First-principles data

At the r2SCAN level, La4Co2Ag in Cmcm shows a width of hyperbolic range of 0.00 eV and a mean interband ε2 from 800 to 2500 nm of 49.
At the r2SCAN+rVV10 level, Cs3HgCd2Br9 in P-3m1 shows a calculated least direct gap of 0.79 eV and a calculated band gap with spin-orbit coupling of 0.45 eV.
According to r2SCAN, barium orthoborate in R-3c, no. 167 has a mean electron mass of 0.51 electron masses.
According to r2SCAN+rVV10, InSn2Bi in Pmmn has a volume of 28.1 Å³ per atom.
At the r2SCAN level, LaRhGa in Pnma shows a mean Bader charge (La) of 1.33 e, a mean Bader charge (Rh) of -1.17 e and a mean Bader charge (Ga) of -0.16 e.
According to r2SCAN, AgCu(SO4)2 in R-3 has a magnetisation of 0.17 T.
At the r2SCAN level, LaNi2P2 in P4/nmm, no. 129 shows a states at the Fermi level per eV per atom of its element (La 5d) of 0.26, a states at the Fermi level per eV per atom of its element (La 4f) of 0.071, a states at the Fermi level per eV per atom of its element (Ni 3d) of 0.52 and a states at the Fermi level per eV per atom of its element (P 3p) of 0.25.
At the r2SCAN level, Y6Ir2Sn in Immm, no. 71 shows a states at the Fermi level per eV per atom of its element (Y 4d) of 0.61, a states at the Fermi level per eV per atom of its element (Ir 5d) of 0.16, a states at the Fermi level per eV per atom of its element (Sn 5s) of 0.017 and a states at the Fermi level per eV per atom of its element (Sn 5p) of 0.10.
At the r2SCAN level, PdAu4Zn5 in P4/mmm shows an electrons per atom (filled shells, Pd 4d) of 9.6, a band centre from the Fermi level (filled shells, Pd 4d) of -3.24 eV, an electrons per atom (filled shells, Au 5d) of 9.8, a band centre from the Fermi level (filled shells, Au 5d) of -5.13 eV, an electrons per atom (filled shells, Zn 3d) of 10 and a band centre from the Fermi level (filled shells, Zn 3d) of -7.81 eV.
According to r2SCAN, La3Ni2Sn4 in C2/m has an absorption of a small sphere in water (400 to 700 nm) of 14 μm²/μm³ and an absorption of a small sphere in water (700 to 1350 nm) of 5.8 μm²/μm³.
According to r2SCAN, Cu2Au5In in I4/mmm, no. 139 has a shear modulus of 27.5 GPa, a Young's modulus of 77.5 GPa, a Poisson ratio of 0.41, a density of 15.4 g/cm³, a hydrostatic bulk modulus of 142 GPa and a universal anisotropy index of 0.62.
According to r2SCAN, Pd7B3 in P63mc has a plasma frequency of 3.30 eV, a rms Fermi velocity of 3.75 ×10⁵ m/s, a resistivity times mean free path of 19.2 ×10⁻¹⁶ Ω m², a lowest plasma frequency of 2.64 eV, a highest plasma frequency of 4.32 eV and a resistivity times mean free path along best axis of 12.0 ×10⁻¹⁶ Ω m².
According to r2SCAN, Sr2MgSn in Fm-3m has a states at Fermi level with spin-orbit coupling of 0.27 per eV per atom.
According to r2SCAN+rVV10 shifted to the HSE06 gap, C2H8CoMoN2O4 in P2_1/c, no. 14 has a refractive index at 589 nm (perpendicular to the bc plane) of 1.80, a refractive index at 589 nm (along b) of 1.83 and a refractive index at 589 nm (along c) of 1.86.
According to r2SCAN, Fe2Co7Ni in C2/m, no. 12 has a plasma frequency of 6.55 eV, a rms Fermi velocity of 4.71 ×10⁵ m/s, a resistivity times mean free path of 8.07 ×10⁻¹⁶ Ω m², a lowest plasma frequency of 6.14 eV, a highest plasma frequency of 7.12 eV and a resistivity times mean free path along best axis of 5.90 ×10⁻¹⁶ Ω m².
According to r2SCAN, SrAu3Sn3 in Pmmn, no. 59 has a reflectance (450 nm) of 66 %, a reflectance (550 nm) of 63 %, a reflectance (633 nm) of 64 % and a reflectance (650 nm) of 65 %.
According to r2SCAN+rVV10, C19H15N3O in P-1, no. 2 has a mean Bader basin volume (C) of 9.4 Å³, a mean Bader basin volume (H) of 6.4 Å³, a mean Bader basin volume (O) of 15.0 Å³ and a mean Bader basin volume (N) of 18.6 Å³.
According to r2SCAN+rVV10, RbTlCeCl6 in P-31c, no. 163 has an electrons per atom (filled shells, Ce 4f) of 1.0, a band centre from the valence band top (filled shells, Ce 4f) of -1.23 eV, an electrons per atom (filled shells, Cl 3p) of 5.4 and a band centre from the valence band top (filled shells, Cl 3p) of -1.60 eV.
At the r2SCAN+rVV10 level, La5AgTe4 in Immm shows a field gradient Vzz (Ag) of -11.5 ×10²¹ V/m² and a field gradient's asymmetry (Ag) of 0.57.
According to r2SCAN+rVV10, Hg2BeTe3 in Cmc2_1, no. 36 has an electron mass (along a) of 0.087 m_e, an electron mass (along b) of 0.088 m_e and an electron mass (along c) of 0.089 m_e.
At the r2SCAN level, MnZn5 in Amm2, no. 38 shows a resistivity times mean free path along worst axis of 21.5 ×10⁻¹⁶ Ω m².
At the r2SCAN+rVV10 level, Ba2GaGeN in P2_1/m, no. 11 shows a bulk modulus of 46 GPa.
At the r2SCAN level, CaTi4N6 in Cmcm, no. 63 shows a shear modulus of 137 GPa, a Young's modulus of 338 GPa, a Poisson ratio of 0.24, a density of 4.49 g/cm³, a hydrostatic bulk modulus of 211 GPa and a universal anisotropy index of 0.22.
According to r2SCAN+rVV10, Ag2HgSnTeSe3 in Cm has an electrons per atom (filled shells, Ag 4d) of 9.8, a band centre from the Fermi level (filled shells, Ag 4d) of -3.74 eV, an electrons per atom (filled shells, Hg 5d) of 10, a band centre from the Fermi level (filled shells, Hg 5d) of -7.07 eV, an electrons per atom (filled shells, Sn 5s) of 1.3 and a band centre from the Fermi level (filled shells, Sn 5s) of -8.47 eV.
According to r2SCAN shifted to the HSE06 gap, K2Na2ThO4 in C2/m, no. 12 has a refractive index at long wavelengths of 1.70, an electronic permittivity of 2.90, a refractive index at 589 nm of 1.74, a birefringence at long wavelengths of 0.075, a birefringence at 589 nm of 0.093 and a Abbe number of 25.
According to r2SCAN, Mg2ZrZn9 in R-3m has an interband ε2 (0.5 eV) of 109, an interband ε2 (0.75 eV) of 43, an interband ε2 (1 eV) of 30, an interband ε2 (1.25 eV) of 36, an interband ε2 (1.5 eV) of 39 and an interband ε2 (2 eV) of 28.
At the r2SCAN+U level, potassium chromite in P6_3/mmc, no. 194 shows a distance to the next valence band of its spin of 0.00 eV.
At the r2SCAN+rVV10 level, AgAuBr2 in C2/m, no. 12 shows a mean Bader basin volume (Ag) of 19.5 Å³, a mean Bader basin volume (Au) of 24.9 Å³ and a mean Bader basin volume (Br) of 31.8 Å³.
At the r2SCAN level, Ca6N3ICl2 in P-3m1, no. 164 shows an electron density of states mass of 1.5 m_e, an effective density of conduction states at 300 K of 4.4e+19 per cm³, a distance to the next conduction band of 0.09 eV, a hole mass of 2.7 m_e, a hole density of states mass of 3.6 m_e and an effective density of valence states at 300 K of 1.7e+20 per cm³.
According to r2SCAN shifted to the HSE06 gap, LaAlS3 in Pna2_1, no. 33 has a refractive index at 589 nm (along a) of 2.49, a refractive index at 589 nm (along b) of 2.44 and a refractive index at 589 nm (along c) of 2.45.
According to r2SCAN+U, MnGa2O4 in I-4 has a quadrupole coupling size (O) of 4.72 MHz and a highest NQR line (O) of 1.32 MHz.
According to r2SCAN, HfV4Mo5 in P4/mmm, no. 123 has a permittivity at 633 nm (ε1) of -2.6 and a permittivity at 633 nm (ε2) of 27.